formula	space group	functional	result
PbGeCSi	P3m1	optB88-vdW	N(E) within ~0.2 eV of E<sub>F</sub> 0.121 states/eV per atom
cubic CsRbSnCl<sub>6</sub>	F-43m	SevenNet-0 (machine-learned potential)	bulk modulus K 8 GPa